Calculated properties

HfNiB2 (Pnma); DFT (r2SCAN); net moment: 0.00 μB/atom
LaAgOS (#129); DFT (r2SCAN); net moment: 0.00 μB/atom
GdI2Br (#12); r2SCAN+rVV10; net moment: 0.00 μB/atom
V3SiB4 (R-3m); DFT (r2SCAN); net moment: 0.27 μB/atom
La(BrO)(CO3) (Amm2); DFT (r2SCAN); net moment: 0.00 μB/atom
KNaCaSn (#129); DFT (r2SCAN); net moment: 0.00 μB/atom
W2FeNiSi2 (#63); DFT (r2SCAN); net moment: 0.00 μB/atom
VOF3 (#44); HSE06+D3; net moment: 0.00 μB/atom
BAsO3 (#57); r2SCAN+rVV10; net moment: 0.00 μB/atom
Bi2AlTe2BrCl4 (C2/c); r2SCAN+D4; net moment: 0.00 μB/atom
CaMgP2S6 (#149); DFT-PBE; net moment: 0.00 μB/atom
ReNF (P21/c); DFT (r2SCAN); net moment: 0.00 μB/atom
Na4TaO4Cl (#15); DFT-PBE; net moment: 0.00 μB/atom
Mg2CrReO6 (#146); r2SCAN+rVV10; net moment: 0.00 μB/atom
Rh2UO6 (#136); DFT (r2SCAN); net moment: 0.00 μB/atom
YTcN3 (#161); DFT (r2SCAN); net moment: 0.00 μB/atom
Mn2CdP2 (#164); DFT (r2SCAN); net moment: 0.00 μB/atom
CsLiNpS3 (#63); DFT (r2SCAN); net moment: 0.00 μB/atom
RbHSO4 (#1); rev-vdW-DF2; net moment: 0.00 μB/atom
PbMg(CO3)2 (R-3); DFT (r2SCAN); net moment: 0.00 μB/atom
SrSm2BeO5 (Pmc21); hybrid DFT (HSE06) (remark: 4f moments left out); net moment: 0.00 μB/atom
Cd2Pt2O7 (Fd-3m); DFT (r2SCAN); net moment: 0.00 μB/atom
KHgF3 (Pnma); r2SCAN+rVV10; net moment: 0.00 μB/atom
GeTa2O6 (#31); DFT (r2SCAN); net moment: 0.00 μB/atom